First-principles data

formula, symmetry, functional, result
Cu2ZrSeS2, #12, DFT-r2SCAN, average Bader volume of Cu 13.6 Å^3; average Bader volume of Zr 13.0 Å^3; average Bader volume of Se 26.4 Å^3; average Bader volume of S 27.2 Å^3
C10H6N4O4, P21/c, DFT-HSE06, computed smallest direct gap 3.09 eV; computed Eg^SOC 3.09 eV